When Hf₃Ir₁₀Ta₃ in No. 10 is calculated with LAK (remark: doubtful: it includes the strain energy of another functional's geometry), the formation energy referenced to the Pbam phases of Hf₃Ir₅ and Ta₃Ir₅ is -4.069 meV/atom.